DFT results

* solid Hf2(C6H15NSi)2(NMe2)4 (C6H15NSi has SMILES CC[Si]([N-2])(CC)CC), molecular crystal, sp. gr. P21/c, Z(primitive) = 2, assumed isotypic with the Ti analogue: PBE0-D4//rev-vdW-DF2 (remark: the same calculation in rev-vdW-DF2 missed its lab check on differences between like compounds; melting and decomposition are ignored; this method overstates metal-organics' vapor pressures, on average over tenfold) log₁₀[p_vap(25 °C)/Pa] -1.2, log₁₀[p_vap(125 °C)/Pa] 4.1, log₁₀[p_vap(175 °C)/Pa] 5.9, log₁₀[p_vap(225 °C)/Pa] 7.3, T_sub(P_vap = 1 Torr) 354 K
* solid Dy(thd)3(bipy), 2 formula units per primitive cell of the P-1 molecular crystal: r2SCAN+rVV10//rev-vdW-DF2 (remark: the same calculation in rev-vdW-DF2 missed its lab check on differences between like compounds; melting and decomposition are ignored) log₁₀[p_vap(25 °C)/Pa] -14.0, log₁₀[p_vap(175 °C)/Pa] -1.7, log₁₀[p_vap(225 °C)/Pa] 0.7, log₁₀[p_vap(275 °C)/Pa] 2.7, T_sub(P_vap = 1 Torr) 533 K
* solid Ga(C8H14NO)(NMe2)2 (C8H14NO has SMILES CC([O-])=CC(C)=NC(C)C), 4 formula units per primitive cell of the P21/c molecular crystal: r2SCAN+rVV10//rev-vdW-DF2 (remark: the same calculation in rev-vdW-DF2 missed its lab check on differences between like compounds; melting and decomposition are ignored) log₁₀[p_vap(25 °C)/Pa] -2.7, log₁₀[p_vap(50 °C)/Pa] -1.0, log₁₀[p_vap(100 °C)/Pa] 1.6, log₁₀[p_vap(150 °C)/Pa] 3.6, T_sub(P_vap = 1 Torr) 385 K
* Rh4F20 (solid), 2 formula units per primitive cell of the P21/c molecular crystal: r2SCAN+rVV10//rev-vdW-DF2 (remark: the same calculation in rev-vdW-DF2 missed its lab check on differences between like compounds; melting and decomposition are ignored; the crystal's vibrations may need more k-points; a free molecule has an imaginary mode; a free molecule's electronic state is unsure) log₁₀[p_vap(150 °C)/Pa] -0.7
* solid Mo(C5H4tBu)2H2, molecular crystal, space group P-1, 2 formula units per primitive cell: r2SCAN-D4//rev-vdW-DF2 (remark: the same calculation in rev-vdW-DF2 missed its lab check on differences between like compounds; melting and decomposition are ignored; this method overstates metal-organics' vapor pressures, on average over tenfold) log₁₀[p_vap(25 °C)/Pa] -0.8, log₁₀[p_vap(75 °C)/Pa] 1.8, log₁₀[p_vap(125 °C)/Pa] 3.7, log₁₀[p_vap(175 °C)/Pa] 5.2, T_sub(P_vap = 1 Torr) 356 K
* solid Re(C5H4I)(CO)3 (C5H4I has SMILES Ic1cc[cH-]c1), molecules packed in space group P212121, Z(primitive) = 4: r2SCAN-D4//rev-vdW-DF2 (remark: the same calculation in rev-vdW-DF2 missed its lab check on differences between like compounds; melting and decomposition are ignored; this method overstates metal-organics' vapor pressures, on average over tenfold; a very soft mode may overstate the entropy and pressure) log₁₀[p_vap(25 °C)/Pa] 0.3, log₁₀[p_vap(75 °C)/Pa] 2.6, log₁₀[p_vap(125 °C)/Pa] 4.3, T_sub(P_vap = 1 Torr) 337 K
* solid Mg4(OiPr)4(Me)4, 2 formula units per primitive cell of the P2/c molecular crystal: rev-vdW-DF2 (remark: this method missed its lab check on differences between like compounds; melting and decomposition are ignored; this method overstates metal-organics' vapor pressures, on average over tenfold; this functional's sublimation energies depend on the pseudopotentials) log₁₀[p_vap(25 °C)/Pa] -5.4, log₁₀[p_vap(125 °C)/Pa] 0.5, log₁₀[p_vap(175 °C)/Pa] 2.5, log₁₀[p_vap(225 °C)/Pa] 4.1, T_sub(P_vap = 1 Torr) 438 K
* solid Zr2(thd)2(OiPr)6, molecular crystal, space group P-1, 1 formula unit per primitive cell, idealized ordered version of a disordered crystal: r2SCAN-D4//rev-vdW-DF2 (remark: the same calculation in rev-vdW-DF2 missed its lab check on differences between like compounds; melting and decomposition are ignored; this method overstates metal-organics' vapor pressures, on average over tenfold; a very soft mode may overstate the entropy and pressure) log₁₀[p_vap(25 °C)/Pa] -6.9, log₁₀[p_vap(175 °C)/Pa] 2.8, log₁₀[p_vap(225 °C)/Pa] 4.8, log₁₀[p_vap(275 °C)/Pa] 6.3
* solid Cr(C9H12O3)(CO)3 (C9H12O3 has SMILES COc1cc(OC)cc(OC)c1), 2 formula units per primitive cell of the R3c molecular crystal: r2SCAN-D4//rev-vdW-DF2 (remark: the same calculation in rev-vdW-DF2 missed its lab check on differences between like compounds; melting and decomposition are ignored; this method overstates metal-organics' vapor pressures, on average over tenfold) log₁₀[p_vap(25 °C)/Pa] -4.7, log₁₀[p_vap(125 °C)/Pa] 0.7, log₁₀[p_vap(175 °C)/Pa] 2.5, log₁₀[p_vap(225 °C)/Pa] 3.9, T_sub(P_vap = 1 Torr) 438 K
* solid Zr2(C6H15NSi)2(NMe2)4 (C6H15NSi has SMILES CC(C)(C)[Si](C)(C)[N-2]), 2 formula units per primitive cell of the P21/c molecular crystal: r2SCAN+rVV10//rev-vdW-DF2 (remark: the same calculation in rev-vdW-DF2 missed its lab check on differences between like compounds; melting and decomposition are ignored) log₁₀[p_vap(125 °C)/Pa] -0.7, log₁₀[p_vap(175 °C)/Pa] 1.6, log₁₀[p_vap(225 °C)/Pa] 3.4
* solid C16H36N2O2Sb2 (SMILES CC(C)(C)[O][Sb]12=[Sb]([O]C(C)(C)C)([N]1C(C)(C)C)[N]2C(C)(C)C), 2 formula units per primitive cell of the P21/c molecular crystal: PBE0-D4//rev-vdW-DF2 (remark: the same calculation in rev-vdW-DF2 missed its lab check on differences between like compounds; melting and decomposition are ignored) log₁₀[p_vap(25 °C)/Pa] -1.6, log₁₀[p_vap(100 °C)/Pa] 2.2, log₁₀[p_vap(150 °C)/Pa] 4.0, log₁₀[p_vap(200 °C)/Pa] 5.4, T_sub(P_vap = 1 Torr) 370 K
* solid Bi2(Et)4, 2 formula units per primitive cell of the P21/c molecular crystal: PBE0-D4//rev-vdW-DF2 (remark: the same calculation in rev-vdW-DF2 missed its lab check on differences between like compounds; melting and decomposition are ignored; this method overstates metal-organics' vapor pressures, on average over tenfold) log₁₀[p_vap(0 °C)/Pa] -0.5, log₁₀[p_vap(25 °C)/Pa] 1.0, log₁₀[p_vap(50 °C)/Pa] 2.3, log₁₀[p_vap(100 °C)/Pa] 4.4, T_sub(P_vap = 1 Torr) 319 K
* solid Ni(C6H14PSe2)2 (C6H14PSe2 has SMILES CC(C)P(=[Se])([Se-])C(C)C), molecular crystal, space group P21/c, 2 formula units per primitive cell: rev-vdW-DF2 (remark: this method missed its lab check on differences between like compounds; melting and decomposition are ignored; this method overstates metal-organics' vapor pressures, on average over tenfold; a very soft mode may overstate the entropy and pressure; this functional's sublimation energies depend on the pseudopotentials) log₁₀[p_vap(200 °C)/Pa] 0.6
* solid Y(hfac)3(C4H6N2)2 (C4H6N2 has SMILES Cn1ccnc1), ordered C2/c representation of a disordered molecular crystal, 2-formula-unit primitive cell, hypothetically packed as in the analogous Dy compound: PBE0-D4//rev-vdW-DF2 (remark: the same calculation in rev-vdW-DF2 missed its lab check on differences between like compounds; melting and decomposition are ignored; this method overstates metal-organics' vapor pressures, on average over tenfold; a very soft mode may overstate the entropy and pressure) log₁₀[p_vap(25 °C)/Pa] -1.2, log₁₀[p_vap(75 °C)/Pa] 2.3, log₁₀[p_vap(125 °C)/Pa] 4.8, log₁₀[p_vap(175 °C)/Pa] 6.8, T_sub(P_vap = 1 Torr) 346 K